Within DFT (PBEsol), Ga3Al2InSb3As3 (P1) is found to have a reflectance at 589 nm of 42.04 %, a refractive index at 589 nm of 4.285, an extinction coefficient at 589 nm of 1.281, a refractive index at 193 nm of 0.834 and an extinction coefficient at 193 nm of 2.343.

Within r2SCAN meta-GGA, neutral V_P in ordered InP0.25As0.75 (No. 166) (supercell of 32 atoms) is found to have a mean outward shift of the defect site's first shell of neighbours of 0.180 Å and a largest shift of a host atom of 0.182 Å.

Within r2SCAN meta-GGA, neutral V_As in ordered In0.25Al0.75As0.5Sb0.5 (No. 35) (32-site supercell, all Δμ = 0 relative to the elemental phases) is found to have a formation energy of 3.63 eV.

The (101) surface of CoPt5 (P4/mmm) (10.6 Å film) was studied in SOGGA (remark: doubtful: it includes the strain energy of another functional's geometry), where its surface energy equals 2.36 J/m2.

The (110) facet of cadmium sulfide (CdS) (No. 136) (17.5 Å thick) was studied in DFT-LDA (remark: doubtful: it includes the strain energy of another functional's geometry), where its surface energy equals 1.20 J/m2.

Neutral Sn_Hf (site 2 of 3) in Hf5C3Sn2 (No. 2) (supercell of 30 atoms) was studied in DFT (PBEsol), where its density of states within about 0.4 eV of the Fermi level equals 0.302 states/eV per atom.

the thallium mercury indium bromide TlHgInBr6 (No. 149) was studied in DFT-LDA, where its hole mass (harmonic mean over directions) equals 0.799 m_e.

Cu2Ge3O8 (No. 12) was studied in HSE06 hybrid DFT (remark: not the ground state), where its calculated band gap equals 3.53 eV.

The (001) facet of lithium iron tin oxide LiFeSn2O6 (No. 15) (5.5 Å thick) was studied in HSE06 hybrid DFT (remark: not the ground state; doubtful: the result may have an error that comes from the set-up or the analysis), where its largest spin moment on one atom equals 4.001 μB.

Au_Zn (site 3 of 3) in Y-Zn compound YZn12 (No. 12) (1 of 24 replaced) was studied in HISS, where its density of states within about 0.4 eV of the Fermi level equals 0.193 states/eV per atom.

the Fe-Pt-Pd compound Fe2PtPd (No. 123) was studied in DFT (PBEsol) (remark: without LO-TO splitting), where its highest zone-center phonon equals 266 cm-1.

Within DFT (PBEsol), a (10-10) film of Y3Sb2Te (about 11 Å thick ({211} on the underlying cubic axes)) is found to have a lattice constant a of 4.324 Å, a lattice constant b of 10.57 Å, a mean distance to the nearest neighbour of 2.960 Å and a height between the outermost atoms of 10.14 Å.

Pt4Se3SO16 (No. 44) was studied in mBEEF (remark: doubtful: it includes the strain energy of another functional's geometry), where its formation energy equals -0.66 eV/atom.

The (110) surface of Ba4PtAg2 (C2/m) (9.0 Å film) was studied in SG4, where its work function equals 2.24 eV.

The (11-20) surface of RbNbCl6 (R-3m) (9.6 Å film) was studied in HSE12s, where its electron affinity equals 4.96 eV.

Within HSEsol, the (100) facet of magnesium zinc oxide Mg2ZnO3 (No. 36) (9.8 Å thick) is found to have an electron affinity of 2.46 eV.

A sheet of TeAsI (P21/m) (2 layers) was studied in rVV10, where its ionization potential equals 5.61 eV.

Within r2SCAN meta-GGA, Pd4Ni2Ge2Si (No. 38) is found to have a lattice constant a of 3.518 Å, a lattice constant b of 10.88 Å and a lattice constant c of 6.409 Å.

Ni3Fe (Cm) was studied in r2SCAN meta-GGA, where its lattice constant a equals 4.967 Å, its lattice constant b equals 16.20 Å and its lattice constant c equals 2.499 Å.

Within r2SCAN+rVV10+SOC, Bi substituting for Te in Pb4S2SeTe (Pmm2) (1 in 4) is found to have a calculated gap between filled and empty levels of 0.000 eV.

Within r2SCAN meta-GGA, the W-Al compound WAl4 (No. 1) is found to have a lattice constant a of 5.201 Å, a lattice constant b of 5.243 Å and a lattice constant c of 9.224 Å.

Within r2SCAN meta-GGA, the (010) surface of BiIn3Se6 (P21/m) (6.2 Å film) is found to have an ionization potential of 5.48 eV.

Within PBEsol+DMFT, neutral La_i in La-Fe-In compound LaFeIn5 (No. 123) (supercell of 28 atoms) (remark: not the ground state) is found to have a largest lasting moment of a d shell in the paramagnet of 1.276 μB and a largest instantaneous moment of a d shell of 2.106 μB.

Neutral V_S in a sheet of HfSn2S2Se4 (supercell of 27 atoms) was studied in SCAN+rVV10 (remark: doubtful), where its electron affinity equals 5.27 eV.

Cd_Sc in wolframite-type scandium tantalate (1 of 4 replaced) was studied in DFT (PBEsol), where its calculated widest gap near the Fermi level equals 3.861 eV and its calculated gap between filled and empty levels equals 0.000 eV.

Cs6TeSO8F2 (No. 216) was studied in DFT (PBEsol), where its electron effective mass equals 0.96 m_e.

Neutral Ta_Al (next to 6 Al and 6 Ta) in titanium tantalum aluminum carbide TiTaAlC (No. 187) (supercell of 32 atoms) was studied in r2SCAN meta-GGA, where its mean outward shift of the defect site's first shell of neighbours equals 0.021 Å and its largest shift of a host atom equals 0.064 Å.

Within SevenNet-0 (machine-learned potential), Mg8Sn2Se5STe4 (Pm) is found to have a volume of 24.2 Å³/atom.

Fe_Cr (site 2 of 2) in magnesium chromium sulfide MgCr4S8 (No. 166) (1 of 8 replaced) was studied in DFT-LDA (remark: doubtful: it includes the strain energy of another functional's geometry), where its substitution energy equals 0.59 eV.

Within PBEsol+D3(BJ), the AgHS(110) surface (No. 40) (10.8 Å thick) (remark: doubtful: it includes the strain energy of another functional's geometry) is found to have a surface energy of 0.34 J/m2.

alpha-As2Te3 (C2/m) was studied in DFT-LDA, where its calculated widest gap near the Fermi level equals 0.278 eV and its calculated gap between filled and empty levels equals 0.278 eV. As measured, it has a band gap of 1.0 eV (monoclinic, 0 K).

Within optPBE-vdW, Si_C in titanium aluminum carbide Ti3AlC (No. 63) (1 of 6 replaced) is found to have a density of states within about 0.4 eV of the Fermi level of 0.721 states/eV per atom.